Compound & Space group & Theory & Result \\
\hline
VAu5 & P2/m & HSE06 & near-Fermi-level density of states (DOS, window half-width ≈ 0.4 eV) 0.280 states/eV per atom; maximum atom-resolved spin moment 2.675 μB \\
trigonal CSn$_{3}$ & No. 156 & GAM & near-Fermi-level density of states (DOS, window half-width ≈ 0.4 eV) 0.352 states/eV per atom \\
Ir4Ru & I4/m & SCAN+rVV10 & near-Fermi-level density of states (DOS, window half-width ≈ 0.4 eV) 0.784 states/eV per atom \\
tetragonal YScSb & No. 129 & WC & near-Fermi-level density of states (DOS, window half-width ≈ 0.4 eV) 0.890 states/eV per atom \\